Calculated properties

Formula, Symmetry, System, Method, Remark, Result
Ba2 Bi1 La1 O6, C2/m, "H interstitial (H_i), under the most favorable growth conditions for the defect", r2SCAN with HSE06 band edges, further charges may be stable, formation energy E_f of the defect with charge +1 for a Fermi level at the top of the valence band -1.49 eV; formation energy E_f of the defect with charge -1 for a Fermi level at the top of the valence band 4.21 eV
wurtzite-derived Mg2SbN3, Cmc21, "Sb on Mg's site, in equilibrium with the phases into which the crystal would decompose", r2SCAN with HSE06 band edges, further charges may be stable, formation energy E_f of the defect with charge +3 for a Fermi level at the top of the valence band -2.03 eV; formation energy E_f of the defect with charge +2 for a Fermi level at the top of the valence band -0.61 eV; formation energy E_f of the defect with charge +1 for a Fermi level at the top of the valence band 1.02 eV; formation energy E_f of the defect with charge 0 for a Fermi level at the top of the valence band 3.68 eV